DFT results

Formula	Symmetry	Case	Functional	Calculated band gap Eg [eV]
CsRbK2ZnAs2	R3m	-	HSE06	1.17
Cu3Au-type HfPt₃	-	-1.5% equibiaxial strain in (001)	HSE06	0.00